{"compound": "B₂NP", "space_group": "Pmc2₁", "method": "SCAN", "hole mass (harmonic mean over directions) [m_e]": 0.300}